Computed values

Q: What does r2SCAN+D4 give for ordered BeCd0.5Zn0.5Se2 (#160)?
A: The m_e* is 0.18 m_0.